First-principles data

## metallic silver (Fm-3m), in tension along [100], other stresses relaxed
r²SCAN results
remark: past the first instability in r2SCAN
interatomic distance for the most elongated Ag–Ag neighbor pair under 12.5% tensile strain: 3.037 Å
interatomic distance for the most elongated Ag–Ag neighbor pair under 15% tensile strain: 3.070 Å
interatomic distance for the most elongated Ag–Ag neighbor pair under 17.5% tensile strain: 3.104 Å
interatomic distance for the most elongated Ag–Ag neighbor pair under 20% tensile strain: 3.139 Å
interatomic distance for the most elongated Ag–Ag neighbor pair under 22.5% tensile strain: 3.176 Å
interatomic distance for the most elongated Ag–Ag neighbor pair under 25% tensile strain: 3.213 Å